Computed values

* BaY2Si3O10 [P21/m], at 600 K: DFT-r2SCAN lattice thermal conductivity along the a axis 1.8 W m-1 K-1, lattice thermal conductivity along the b axis 1.8 W m-1 K-1, phonon thermal conductivity parallel to c 2.0 W m-1 K-1